{"compound": "sphalerite-type CdSe", "method": "WC", "calculated band gap [eV]": 0.60, "expt.": "band gap = 1.7 eV (sphalerite, 300 K, direct)"}